DFT results

Task: estimate the r2SCAN and r2SCAN+rVV10 result for Ag2BaSe4Si (I222).
Answer: ε_inf 6.61, ionic dielectric constant ε_ion 4.99, refractive index 2.57, refractive index anisotropy (Δn) 0.220, R (below Eg) 0.194 and electronic polarisability 32.1 Å³ per formula unit

Task: estimate the HSE06 result for Na3VOS3 (Pnma).
Answer: ε_inf 3.71, refractive index 1.92, refractive index anisotropy (Δn) 0.242, R (below Eg) 0.100 and electronic polarisability 19.0 Å³ per formula unit

Q: What does r2SCAN give for Ag2GeHgS4 (Pc)?
A: The ε_inf is 7.34, the ionic dielectric constant ε_ion is 5.47, the refractive index is 2.71, the refractive index anisotropy (Δn) is 0.068, the R (below Eg) is 0.212 and the electronic polarisability is 30.0 Å³ per formula unit.

Q: What does HSE06 give for F6SiV (R-3)?
A: The ε_inf is 2.07, the refractive index is 1.44, the refractive index anisotropy (Δn) is 0.006, the R (below Eg) is 0.032 and the electronic polarisability is 5.77 Å³ per formula unit.

Task: estimate the PBEsol+U result for spinel Cr2S4Zn.
Answer: ε_inf 9.45, ionic dielectric constant ε_ion 2.10, refractive index 3.07, refractive index anisotropy (Δn) 0.000, R (below Eg) 0.259 and electronic polarisability 21.7 Å³ per formula unit

Q: What does HSE06 give for Ag2AlS4Sb (P1)?
A: The ε_inf is 6.86, the refractive index is 2.62, the refractive index anisotropy (Δn) is 0.368, the R (below Eg) is 0.200 and the electronic polarisability is 28.9 Å³ per formula unit.

Task: estimate the r2SCAN result for AlCuGeSe4 (I-4).
Answer: ε_inf 8.27, ionic dielectric constant ε_ion 2.16, refractive index 2.88, refractive index anisotropy (Δn) 0.080, R (below Eg) 0.234 and electronic polarisability 27.7 Å³ per formula unit

Q: What does HSE06 give for inverse spinel Mn2NiO4 (Imma)?
A: The ε_inf is 6.42, the refractive index is 2.53, the refractive index anisotropy (Δn) is 0.186, the R (below Eg) is 0.188 and the electronic polarisability is 11.4 Å³ per formula unit.